Q: What does r2SCAN on HSE06 geometries give for As at the Hf position (As_Hf) in monoclinic hafnium oxide (q = 0, S = 1/2, approximately C1 symmetry) (remark: this charge is never the stable one)?
A: The net spin on all the As atoms is 0.33 electrons, the net spin on all the Hf atoms is 0.02 electrons and the net spin on all the O atoms is 0.65 electrons.